1. Fe2PdNi in P4/mmm: WC net magnetic moment 1.62 μB/atom